DFT results

| formula | space group | system | measured | functional | result |
|---|---|---|---|---|---|
| Be19SiO2N10 | P63/mmc | - | - | r²SCAN | density 2.69 g/cm³; energy above competing phases 225 meV/atom; cohesive energy 5.17 eV/atom |
| Co2La3C3 | Pm | - | - | r²SCAN | density 6.55 g/cm³; energy above competing phases 135 meV/atom; cohesive energy 5.63 eV/atom; states at Fermi level 0.40 per eV per atom |
| NbSn2Te6 | Pc | - | - | r²SCAN+rVV10 | density 6.52 g/cm³; energy above competing phases 32 meV/atom; cohesive energy 3.50 eV/atom; states at Fermi level 0.22 per eV per atom |
| GaTlRb2O4 | I-4 | - | - | r²SCAN | density 5.83 g/cm³; energy above competing phases 31 meV/atom; cohesive energy 3.76 eV/atom |
| MnF3 | I41/a | - | MnF3 (triclinic, distorted rhombohedral, P-1): density = 3.66 g/cm³ (powder, X-ray diffraction) | r²SCAN+U+rVV10 | density 2.68 g/cm³; energy above competing phases 43 meV/atom |
| Y2Ga4Ge3 | Cm | no spin | - | r²SCAN | density 6.17 g/cm³; cohesive energy 3.98 eV/atom; states at Fermi level 0.263 per eV per atom |
| WMn2O7 | P21/c | - | - | r²SCAN+U+rVV10 | density 6.77 g/cm³; energy above competing phases 49 meV/atom |
| Sc2SiTe5 | P2/m | - | - | r²SCAN+rVV10 | density 5.06 g/cm³; energy above competing phases 48 meV/atom; cohesive energy 4.13 eV/atom |